Computed values

| Formula | Space group | System | Functional | Calculated E_gap [eV] | lab value |
|---|---|---|---|---|---|
| beta-lead(IV) oxide | - | +1% biaxial strain in the (110) plane | HSE12s | 0.0 | unstrained PbO2 (β, P42/mnm): optical gap = 1.7 eV |
| Cd6S2Se3Te | Cm | +1.6% biaxial strain in the (001) plane | GW (G0W0@r2SCAN) | 1.3 | - |